First-principles data

## C7 Ta8 Zr3 (No. 164)
phonons alone in r2SCAN, at 300 K results
r2SCAN electron mean free path at 300 K: 15.5 nm